First-principles data

| formula | case | functional | remark | result |
|---|---|---|---|---|
| amorphous mixed oxide of indium, gallium and zinc in the atomic proportions 4:2:3 | O atom (bonded to 2 In and 1 Ga; 2.32 Å from the defect) at interstitial H (charge -1; as H on metal; nearest metals In at 1.8 Å, In at 2.0 Å, Ga at 2.1 Å, In at 2.6 Å and In at 3.5 Å) | r2SCAN | not checked against measurements; a learned potential made the glass; usually not the lowest form at this charge; without the cell's charged background, about 0.2 eV higher per unit of positive charge; with the core hole its sign may differ | O 1s binding energy shift without final-state effects, relative to the O average in the defect-free film -0.17 eV; initial-state contribution to the O 1s binding energy shift, referenced to the same atom with no defect present -0.43 eV |
| amorphous InGaZnO4 quenched at 3 K/ps | O atom (neighbours Ga at 1.81 Å (which has 4 O), Ga at 1.89 Å (6 O), In at 2.22 Å (6 O); 2.7 Å from the defect) at interstitial H (charge -1; as H on metal; nearest metals Zn at 1.6 Å, Ga at 2.0 Å, Zn at 2.2 Å, Zn at 2.8 Å and Ga at 2.9 Å) | r2SCAN | not checked against measurements; a learned potential made the glass; usually not the lowest form at this charge; without the cell's charged background, about 0.2 eV higher per unit of positive charge; with the core hole its sign may differ | O 1s binding energy shift without final-state effects, relative to the O average in the defect-free film -0.39 eV; initial-state contribution to the O 1s binding energy shift, referenced to the same atom with no defect present -0.31 eV |
| amorphous mixed oxide of indium, gallium and zinc in the atomic proportions 1:1:2 | O atom (bonded to 1 In, 1 Ga and 1 Zn; 2.94 Å from the defect) at interstitial H (charge -1; as H on metal; nearest metals Zn at 1.7 Å, In at 1.9 Å, Zn at 2.7 Å, Ga at 2.9 Å and Zn at 3.4 Å) | r2SCAN | not checked against measurements; a learned potential made the glass; usually not the lowest form at this charge; includes a lasting rearrangement of the glass; without the cell's charged background, about 0.2 eV higher per unit of positive charge; with the core hole its sign may differ | O 1s binding energy shift without final-state effects, relative to the O average in the defect-free film -0.28 eV; initial-state contribution to the O 1s binding energy shift, referenced to the same atom with no defect present 0.14 eV |
| amorphous mixed oxide of indium, gallium and zinc in the atomic proportions 5:1:6 | O atom (bonded to 2 In and 1 Zn; 3.87 Å from the defect) at an O vacancy holding one H (charge -1; as H on metal; the missing O was bonded to 1 In, 1 Ga and 1 Zn; nearest metals In at 1.7 Å, In at 2.0 Å, In at 2.3 Å, Zn at 2.3 Å and Zn at 3.7 Å) | r2SCAN | not checked against measurements; a learned potential made the glass; the structure isn't a minimum in HSE06; metals trap two of the electrons, and in HSE06 such forms are almost never as stable as charge +1; without the cell's charged background, about 0.2 eV higher per unit of positive charge; with the core hole its sign may differ | O 1s binding energy shift without final-state effects, relative to the O average in the defect-free film -0.65 eV; initial-state contribution to the O 1s binding energy shift, referenced to the same atom with no defect present -0.10 eV |
| amorphous In-Ga oxide (In:Ga = 1:2) | O atom (bonded to 2 In and 1 Ga; 3.93 Å from the defect) at an O vacancy (charge 0; the missing O was bonded to 2 In and 2 Ga; nearest metals Ga at 1.8 Å, In at 1.8 Å, Ga at 2.2 Å, In at 2.8 Å and Ga at 3.5 Å) | r2SCAN | not checked against measurements; a learned potential made the glass; includes a lasting rearrangement of the glass; with the core hole its sign may differ | O 1s binding energy shift without final-state effects, relative to the O average in the defect-free film -0.26 eV; initial-state contribution to the O 1s binding energy shift, referenced to the same atom with no defect present -0.19 eV |
| amorphous mixed oxide of indium, gallium and zinc in the atomic proportions 2:2:1 | O atom (bonded to 2 In and 2 Ga; 2.44 Å from the defect) at interstitial H (charge +1; as a hydroxyl; nearest metals Ga at 2.3 Å, Ga at 2.4 Å, Ga at 2.6 Å, Zn at 2.7 Å and In at 2.7 Å) | r2SCAN | not checked against measurements; a learned potential made the glass; without the cell's charged background, about 0.2 eV higher per unit of positive charge; with the core hole its sign may differ | O 1s binding energy shift without final-state effects, relative to the O average in the defect-free film 0.53 eV; initial-state contribution to the O 1s binding energy shift, referenced to the same atom with no defect present -0.04 eV |
| amorphous In-Ga-Zn oxide (In:Ga:Zn = 1:3:2) | O atom (bonded to 1 In and 2 Ga; 2.60 Å from the defect) at interstitial H (charge -1; as H on metal; nearest metals In at 1.7 Å, Zn at 1.9 Å, Ga at 2.3 Å, Ga at 2.9 Å and In at 3.3 Å) | r2SCAN | not checked against measurements; a learned potential made the glass; usually not the lowest form at this charge; without the cell's charged background, about 0.2 eV higher per unit of positive charge; with the core hole its sign may differ | O 1s binding energy shift without final-state effects, relative to the O average in the defect-free film 0.31 eV; initial-state contribution to the O 1s binding energy shift, referenced to the same atom with no defect present 0.08 eV |
| amorphous In-Ga-Zn oxide (In:Ga:Zn = 2:3:1) | O atom (bonded to 3 In; 2.62 Å from the defect) at an O vacancy holding one H (charge -1; as H on metal; the missing O was bonded to 2 In, 1 Ga and 1 Zn; nearest metals In at 1.5 Å, In at 1.8 Å, In at 2.6 Å, In at 2.8 Å and Ga at 3.4 Å) | r2SCAN | not checked against measurements; a learned potential made the glass; metals trap two of the electrons, and in HSE06 such forms are almost never as stable as charge +1; without the cell's charged background, about 0.2 eV higher per unit of positive charge; with the core hole its sign may differ | O 1s binding energy shift without final-state effects, relative to the O average in the defect-free film -0.54 eV; initial-state contribution to the O 1s binding energy shift, referenced to the same atom with no defect present 0.20 eV |
| amorphous mixed oxide of indium, gallium and zinc in the atomic proportions 2:1:1 | O atom (bonded to 3 In; 3.68 Å from the defect) at interstitial H (charge +1; as a hydroxyl; nearest metals Ga at 2.5 Å, In at 2.6 Å, In at 2.6 Å, Zn at 2.8 Å and In at 2.9 Å) | r2SCAN | not checked against measurements; a learned potential made the glass; without the cell's charged background, about 0.2 eV higher per unit of positive charge; with the core hole its sign may differ | O 1s binding energy shift without final-state effects, relative to the O average in the defect-free film -0.34 eV; initial-state contribution to the O 1s binding energy shift, referenced to the same atom with no defect present -0.08 eV |
| In-Zn-O in the amorphous phase (In:Zn at. ratio 1:2) | O atom (bonded to 1 In and 3 Zn; 3.65 Å from the defect) at interstitial H (charge -1; as H on metal; nearest metals Zn at 1.7 Å, Zn at 1.7 Å, Zn at 1.8 Å, Zn at 2.8 Å and In at 3.2 Å) | r2SCAN | not checked against measurements; a learned potential made the glass; it may ionize in a larger cell; usually not the lowest form at this charge; without the cell's charged background, about 0.2 eV higher per unit of positive charge; with the core hole its sign may differ | O 1s binding energy shift without final-state effects, relative to the O average in the defect-free film 0.13 eV; initial-state contribution to the O 1s binding energy shift, referenced to the same atom with no defect present 0.04 eV |
| Ga-Zn-O in the amorphous phase (Ga:Zn at. ratio 1:5) | O atom (bonded to 3 Zn; 3.08 Å from the defect) at interstitial H (charge -1; as H on metal; nearest metals Zn at 1.6 Å, Zn at 1.8 Å, Zn at 1.9 Å, Zn at 3.3 Å and Zn at 3.4 Å) | r2SCAN | not checked against measurements; a learned potential made the glass; usually not the lowest form at this charge; without the cell's charged background, about 0.2 eV higher per unit of positive charge; with the core hole its sign may differ | O 1s binding energy shift without final-state effects, relative to the O average in the defect-free film -0.69 eV; initial-state contribution to the O 1s binding energy shift, referenced to the same atom with no defect present -0.18 eV |
| amorphous mixed oxide of indium, gallium and zinc in the atomic proportions 3:1:1 | O atom (neighbours In at 2.15 Å (which has 5 O), In at 2.25 Å (6 O), In at 2.27 Å (6 O), In at 2.52 Å (6 O); 2.76 Å from the defect) at interstitial H (charge -1; as H on metal; nearest metals Zn at 1.7 Å, In at 1.9 Å, In at 3.0 Å, In at 3.3 Å and Ga at 3.4 Å) | r2SCAN | not checked against measurements; a learned potential made the glass; usually not the lowest form at this charge; without the cell's charged background, about 0.2 eV higher per unit of positive charge; with the core hole its sign may differ | O 1s binding energy shift without final-state effects, relative to the O average in the defect-free film -0.61 eV; initial-state contribution to the O 1s binding energy shift, referenced to the same atom with no defect present -0.49 eV |
| amorphous mixed oxide of indium, gallium and zinc in the atomic proportions 10:1:1 | O atom (bonded to 4 In; 2.94 Å from the defect) at an O vacancy holding one H (charge -1; as H on metal; the missing O was bonded to 4 In; nearest metals In at 1.7 Å, In at 1.9 Å, In at 2.2 Å, In at 3.1 Å and In at 3.7 Å) | r2SCAN | not checked against measurements; a learned potential made the glass; it may ionize in a larger cell; metals trap two of the electrons, and in HSE06 such forms are almost never as stable as charge +1; without the cell's charged background, about 0.2 eV higher per unit of positive charge; with the core hole its sign may differ | O 1s binding energy shift without final-state effects, relative to the O average in the defect-free film 0.24 eV; initial-state contribution to the O 1s binding energy shift, referenced to the same atom with no defect present 0.08 eV |
| amorphous mixed oxide of indium, gallium and zinc in the atomic proportions 3:2:1 | O atom (bonded to 3 In and 1 Zn; 3.95 Å from the defect) at interstitial H (charge -1; as a hydroxyl; nearest metals Zn at 2.3 Å, In at 2.5 Å, Ga at 2.6 Å, In at 2.8 Å and In at 3.4 Å) | r2SCAN | not checked against measurements; a learned potential made the glass; it may ionize in a larger cell; metals trap two of the electrons, and in HSE06 such forms are almost never as stable as charge +1; without the cell's charged background, about 0.2 eV higher per unit of positive charge; with the core hole its sign may differ | O 1s binding energy shift without final-state effects, relative to the O average in the defect-free film 0.26 eV; initial-state contribution to the O 1s binding energy shift, referenced to the same atom with no defect present 0.16 eV |
| amorphous mixed oxide of indium, gallium and zinc in the atomic proportions 5:1:3 | O atom (bonded to 1 In, 1 Ga and 2 Zn; to 1 In, 1 Ga and 1 Zn without the defect; 3.92 Å from the defect) at an O vacancy (charge 0; the missing O was bonded to 4 In; nearest metals In at 1.7 Å, In at 1.9 Å, In at 2.1 Å, In at 2.6 Å and Zn at 3.2 Å) | r2SCAN | not checked against measurements; a learned potential made the glass; it may ionize in a larger cell; with the core hole its sign may differ | O 1s binding energy shift without final-state effects, relative to the O average in the defect-free film 0.10 eV; initial-state contribution to the O 1s binding energy shift, referenced to the same atom with no defect present 0.23 eV |
| Ga-Zn-O in the amorphous phase (Ga:Zn at. ratio 1:2) | O atom (bonded to 4 Zn; 3.37 Å from the defect) at an O vacancy holding one H (charge -1; as H on metal; the missing O was bonded to 4 Zn; nearest metals Zn at 1.6 Å, Zn at 1.8 Å, Zn at 1.9 Å, Zn at 2.1 Å and Zn at 2.9 Å) | r2SCAN | not checked against measurements; a learned potential made the glass; it may ionize in a larger cell; metals trap two of the electrons, and in HSE06 such forms are almost never as stable as charge +1; without the cell's charged background, about 0.2 eV higher per unit of positive charge; with the core hole its sign may differ | O 1s binding energy shift without final-state effects, relative to the O average in the defect-free film -0.17 eV; initial-state contribution to the O 1s binding energy shift, referenced to the same atom with no defect present 0.02 eV |
| amorphous mixed oxide of indium, gallium and zinc in the atomic proportions 1:3:6 | O atom (neighbours Ga at 1.85 Å (which has 4 O), Zn at 2.01 Å (4 O), Zn at 2.04 Å (3 O), Zn at 2.29 Å (4 O); 3.11 Å from the defect) at an O vacancy (charge 0; the missing O was bonded to 1 In and 2 Zn; nearest metals Zn at 1.6 Å, Zn at 1.7 Å, In at 1.9 Å, Zn at 3.0 Å and Zn at 3.0 Å) | r2SCAN | not checked against measurements; a learned potential made the glass; with the core hole its sign may differ | O 1s binding energy shift without final-state effects, relative to the O average in the defect-free film 0.02 eV; initial-state contribution to the O 1s binding energy shift, referenced to the same atom with no defect present 0.37 eV |
| amorphous mixed oxide of indium, gallium and zinc in the atomic proportions 2:1:2 | O atom (neighbours Ga at 1.84 Å (which has 4 O), Ga at 1.90 Å (5 O), Zn at 1.96 Å (5 O)), defect-free, melt-quenched sample 3 | r2SCAN | not checked against measurements; a learned potential made the glass | O 1s binding energy shift without final-state effects, relative to the O average in the defect-free film -0.35 eV |
| non-crystalline Ga2O3 | O atom (bonded to 3 Ga; 2.50 Å from the defect) at interstitial H (charge +1; as a hydroxyl; nearest metals Ga at 2.2 Å, Ga at 2.3 Å, Ga at 2.6 Å, Ga at 2.9 Å and Ga at 2.9 Å) | r2SCAN | not checked against measurements; a learned potential made the glass; includes a lasting rearrangement of the glass; without the cell's charged background, about 0.2 eV higher per unit of positive charge; with the core hole its sign may differ | O 1s binding energy shift without final-state effects, relative to the O average in the defect-free film -0.35 eV; initial-state contribution to the O 1s binding energy shift, referenced to the same atom with no defect present -0.36 eV |
| amorphous In-Ga-Zn oxide (In:Ga:Zn = 2:1:3) | O atom (bonded to 2 In and 1 Ga; 3.87 Å from the defect) at interstitial H (charge +1; as a hydroxyl; nearest metals Zn at 2.3 Å, Zn at 2.3 Å, Zn at 2.7 Å, Zn at 2.7 Å and Ga at 2.8 Å) | r2SCAN | not checked against measurements; a learned potential made the glass; without the cell's charged background, about 0.2 eV higher per unit of positive charge; with the core hole its sign may differ | O 1s binding energy shift without final-state effects, relative to the O average in the defect-free film -0.37 eV; initial-state contribution to the O 1s binding energy shift, referenced to the same atom with no defect present -0.42 eV |
| non-crystalline In2O3 | O atom (bonded to 3 In; 2.77 Å from the defect) at an O vacancy holding two H (charge 0; as two H on metals; the missing O was bonded to 4 In; nearest metals In at 2.1 Å, In at 2.4 Å, In at 2.7 Å, In at 2.8 Å and In at 3.5 Å) | r2SCAN | not checked against measurements; a learned potential made the glass; includes a lasting rearrangement of the glass; with the core hole its sign may differ | O 1s binding energy shift without final-state effects, relative to the O average in the defect-free film -0.12 eV; initial-state contribution to the O 1s binding energy shift, referenced to the same atom with no defect present -0.12 eV |
| In-Zn-O in the amorphous phase (In:Zn at. ratio 1:3) | O atom (bonded to 1 In and 3 Zn; 2.80 Å from the defect) at interstitial H (charge +1; as a hydroxyl; nearest metals Zn at 2.5 Å, Zn at 2.5 Å, Zn at 2.6 Å, Zn at 2.6 Å and Zn at 2.6 Å) | r2SCAN | not checked against measurements; a learned potential made the glass; includes a lasting rearrangement of the glass; without the cell's charged background, about 0.2 eV higher per unit of positive charge; with the core hole its sign may differ | O 1s binding energy shift without final-state effects, relative to the O average in the defect-free film 0.02 eV; initial-state contribution to the O 1s binding energy shift, referenced to the same atom with no defect present 0.24 eV |
| amorphous Ga-Zn oxide (Ga:Zn = 5:1) | O atom (bonded to 2 Ga and 1 Zn; 3.32 Å from the defect) (the lower in shift of 2 such) at an O vacancy holding one H (charge -1; as H on metal; the missing O was bonded to 3 Ga; nearest metals Ga at 1.3 Å, Ga at 2.0 Å, Ga at 2.4 Å, Ga at 3.0 Å and Ga at 3.5 Å) | r2SCAN | not checked against measurements; a learned potential made the glass; metals trap two of the electrons, and in HSE06 such forms are almost never as stable as charge +1; without the cell's charged background, about 0.2 eV higher per unit of positive charge; with the core hole its sign may differ | O 1s binding energy shift without final-state effects, relative to the O average in the defect-free film -0.60 eV; initial-state contribution to the O 1s binding energy shift, referenced to the same atom with no defect present -0.40 eV |
| In-Ga-O in the amorphous phase (In:Ga at. ratio 1:1) | O atom (bonded to 1 In and 3 Ga; 2.91 Å from the defect) at interstitial H (charge -1; as a hydroxyl; nearest metals Ga at 2.6 Å, In at 2.6 Å, In at 2.6 Å, In at 2.7 Å and In at 3.2 Å) | r2SCAN | not checked against measurements; a learned potential made the glass; it may ionize in a larger cell; metals trap two of the electrons, and in HSE06 such forms are almost never as stable as charge +1; without the cell's charged background, about 0.2 eV higher per unit of positive charge; with the core hole its sign may differ | O 1s binding energy shift without final-state effects, relative to the O average in the defect-free film 0.24 eV; initial-state contribution to the O 1s binding energy shift, referenced to the same atom with no defect present 0.03 eV |
| amorphous In-Ga-Zn oxide (In:Ga:Zn = 4:1:1) | O atom (bonded to 3 In and 1 Zn; 2.88 Å from the defect) at an O vacancy (charge 0; the missing O was bonded to 2 In and 1 Ga; nearest metals In at 1.6 Å, In at 1.8 Å, Ga at 2.8 Å, In at 3.2 Å and In at 3.9 Å) | r2SCAN | not checked against measurements; a learned potential made the glass; includes a lasting rearrangement of the glass; with the core hole its sign may differ | O 1s binding energy shift without final-state effects, relative to the O average in the defect-free film -0.11 eV; initial-state contribution to the O 1s binding energy shift, referenced to the same atom with no defect present -0.23 eV |
| amorphous mixed oxide of indium, gallium and zinc in the atomic proportions 1:1:4 | O atom (bonded to 2 In and 2 Zn; 3.05 Å from the defect) at an O vacancy (charge +2; the missing O was bonded to 1 In, 1 Ga and 1 Zn; nearest metals In at 2.2 Å, Zn at 2.3 Å, Ga at 2.8 Å, Zn at 3.1 Å and Zn at 3.4 Å) | r2SCAN | not checked against measurements; a learned potential made the glass; without the cell's charged background, about 0.2 eV higher per unit of positive charge; with the core hole its sign may differ | O 1s binding energy shift without final-state effects, relative to the O average in the defect-free film 0.61 eV; initial-state contribution to the O 1s binding energy shift, referenced to the same atom with no defect present 0.29 eV |
| In-Zn-O in the amorphous phase (In:Zn at. ratio 2:1) | O atom (bonded to 4 In; 2.85 Å from the defect) at an O vacancy holding one H (charge +1; as H on metal; the missing O was bonded to 3 In; nearest metals In at 1.8 Å, In at 2.1 Å, In at 3.5 Å, In at 3.6 Å and In at 3.6 Å) | r2SCAN | not checked against measurements; a learned potential made the glass; includes a lasting rearrangement of the glass; without the cell's charged background, about 0.2 eV higher per unit of positive charge; with the core hole its sign may differ | O 1s binding energy shift without final-state effects, relative to the O average in the defect-free film -0.18 eV; initial-state contribution to the O 1s binding energy shift, referenced to the same atom with no defect present -0.06 eV |